Ge5Si7 (Cm, no. 8), neutral vacancy on the Ge sublattice (site 2 of 5), Ge-rich limit, 36-atom supercell / LDA (remark: doubtful: it includes the strain energy of another functional's geometry) / formation energy E_f 4.0 eV
FeCo3 (P4/mmm, no. 123), neutral Co antisite on the Fe site, Co-rich limit, 32-atom supercell / GGA-PBEsol / formation energy E_f 0.0 eV
SnSi5 (P3m1, no. 156), neutral vacancy on the Si sublattice (site 2 of 5), Sn-rich limit, 24-atom supercell / PET-OMat-S (machine-learned potential) / formation energy E_f 3.3 eV
In2AlP2As (P3m1, no. 156), neutral vacancy on the As sublattice, vs. pure elements, 24 atoms/cell / GGA-PBE (remark: doubtful) / formation energy E_f 2.0 eV
ZnTe (I-4m2), neutral Te-on-Zn antisite, under -1% of biaxial strain in the (001) plane, 32-atom cell, Te-rich / PET-OMat-S (machine-learned potential) / formation energy E_f 1.6 eV
Mo2STe3 (P3m1), neutral Te vacancy (site 2 of 3), 24-atom cell, from the pure elements / rVV10 / formation energy E_f 2.3 eV
ordered Sn0.125Si0.875 (P-43m, no. 215), neutral vacancy on the Si sublattice (next to 4 Si), Si-rich limit, 32-atom supercell / GGA-PBE / formation energy E_f 2.6 eV
Ca6O4SeS (P-3m1, no. 164), neutral vacancy on the O sublattice (site 2 of 2), vs. pure elements, 36 atoms/cell / LDA (remark: doubtful: it includes the strain energy of another functional's geometry) / formation energy E_f 6.9 eV
PtCuAsS2 (Cmc21, no. 36), neutral vacancy on the S sublattice (next to 2 Cu and 2 Pt), vs. pure elements, 30 atoms/cell / GGA-PBEsol / formation energy E_f 2.2 eV
NaCl-type yttrium arsenide, neutral H interstitial, Y-rich limit, 32-atom supercell / SevenNet-0 (machine-learned potential) / formation energy E_f 0.3 eV
Fe2Co21B6 (Fm-3m, no. 225), neutral vacancy on the B sublattice, vs. pure elements, 29 atoms/cell / GGA-PBE / formation energy E_f 1.8 eV
nickel monosilicide (Pmmn, no. 59), neutral vacancy on the Si sublattice, Ni-rich limit, 32-atom supercell / r²SCAN / formation energy E_f 0.3 eV
germanium phosphide, neutral vacancy on the P sublattice (site 3 of 3) in a sheet, Ge-rich limit, 36-atom supercell / GGA-PBEsol (remark: doubtful: it includes the strain energy of another functional's geometry) / formation energy E_f 1.8 eV
ordered In0.75Ga0.25N (Pm, no. 6), neutral In antisite on the Ga site, vs. pure elements, 32 atoms/cell / optB88-vdW (remark: doubtful: it includes the strain energy of another functional's geometry) / formation energy E_f 1.0 eV
Bi5SbTe6 (P3m1, no. 156), neutral vacancy on the Bi sublattice (site 2 of 5), vs. pure elements, 36 atoms/cell / PBE+D3(BJ) (remark: doubtful) / formation energy E_f 1.9 eV
RbAsF6 (R-3), neutral O interstitial, 24-atom cell, from the pure elements / SevenNet-l3i5+D3(BJ) (machine-learned potential) / formation energy E_f 2.3 eV
boron nitride (Cmc21, no. 36), neutral B interstitial, 32-atom supercell at +1% equibiaxial strain parallel to (11-20), N-rich growth conditions / PET-OMat-S (machine-learned potential) / formation energy E_f 12.0 eV
ordered InP0.6Sb0.4 (Cm, no. 8), neutral P antisite on the In site (site 5 of 5), vs. pure elements, 30 atoms/cell / r²SCAN / formation energy E_f 2.7 eV
Bi2Te2Se, neutral Bi antisite on the Te site in a sheet, vs. pure elements, 35 atoms/cell / GGA-PBE / formation energy E_f 1.3 eV
Nb2O5, neutral O vacancy (site 4 of 5) in a sheet, 28-atom cell, O-rich / GGA-PBEsol / formation energy E_f 5.1 eV
KMgBi (P4/nmm, no. 129), neutral vacancy on the Mg sublattice, vs. pure elements, 24 atoms/cell / MACE-MPA-0 (machine-learned potential) / formation energy E_f 1.7 eV
ordered In0.5Ga0.25Al0.25N (Pm, no. 6), neutral Ga interstitial, vs. pure elements, 32 atoms/cell / GGA-PBE / formation energy E_f 4.9 eV
Ru (Fm-3m), neutral Ru interstitial, 36-atom cell, from the pure elements / EAM (force field) / formation energy E_f 3.8 eV
MgNiH2 (P4/mmm, no. 123), neutral vacancy on the Ni sublattice, (001) biaxial strain ε = +1% (indexed on the ordered crystal's axes), 32 atoms per cell, elemental reference states / vdW-DF-cx (remark: doubtful: it includes the strain energy of another functional's geometry) / formation energy E_f 0.2 eV
NbMoTe4 (P-6m2, no. 187), neutral Mo interstitial, vs. pure elements, 24 atoms/cell / r2SCAN+SOC (remark: doubtful: it includes the strain energy of another functional's geometry) / formation energy E_f 1.5 eV
Ti4GaAlC2 (P-6m2), neutral N interstitial, 32-atom cell, from the pure elements / GGA-PBE / formation energy E_f -1.0 eV
Si3CGe2 (Cm, no. 8), neutral Ge antisite on the Si site (next to 1 C), vs. pure elements, 30 atoms/cell / GGA-PBEsol / formation energy E_f 0.3 eV
Ta2NbC3 (P-3m1, no. 164), neutral vacancy on the C sublattice (next to 3 Nb and 3 Ta), vs. pure elements, 24 atoms/cell / PET-OMAD-S (machine-learned potential) / formation energy E_f 0.3 eV
LaLuRh6B4 (P6/mmm, no. 191), neutral vacancy on the Rh sublattice, vs. pure elements, 36 atoms/cell / r²SCAN / formation energy E_f 2.8 eV
A15 Mo3Ga (Pm-3n), neutral Ga vacancy, 32-atom cell, Ga-rich / GGA-PBE / formation energy E_f 3.3 eV
ordered Si0.5Ge2.5N4 (Pm, no. 6), neutral vacancy on the N sublattice (site 3 of 8), vs. pure elements, 28 atoms/cell / PET-OMat-S (machine-learned potential) / formation energy E_f 2.3 eV
ordered YTe0.5Se0.5 (R-3m, no. 166), neutral vacancy on the Te sublattice, vs. pure elements, 28 atoms/cell / TPSS (remark: doubtful: it includes the strain energy of another functional's geometry) / formation energy E_f 3.4 eV